Calculated properties

With RPBE, we obtain for the (131) facet of monoclinic Ti<sub>6</sub>CN<sub>5</sub> [No. 12] (remark: on (131), N next to Ti, H to N and Ti) a RPBE activation energy for NH<sub>3</sub> dissociation from the gas phase of 0.61 eV, a DFT-RPBE NH<sub>3</sub> dissociation barrier relative to the adsorbed molecule of 0.96 eV and a DFT-RPBE transition state energy for dissociative chemisorption of NH<sub>3</sub> of 0.61 eV.